{"compound": "Pb4SnSeTe4", "space_group": "I4mm", "system": "neutral Te vacancy (site 1 of 4), 30-atom cell, from the pure elements", "method": "r²SCAN", "formation energy [eV]": 2.36}